sodium lithium bismuth bromide (NaLi<sub>2</sub>BiBr<sub>6</sub>) (space group No. 146); rSCAN (remark: doubtful: it includes the strain energy of another functional's geometry); formation enthalpy -1.5 eV per atom
Hg2PI2 (space group P-1); PET-OMat-S+D3(BJ) (machine-learned potential); formation enthalpy -0.3 eV per atom